HSE06 predicts that Cs3Au2I (C2/m) (C2/m order) has an energy relative to the Immm order of -0.552 meV/atom.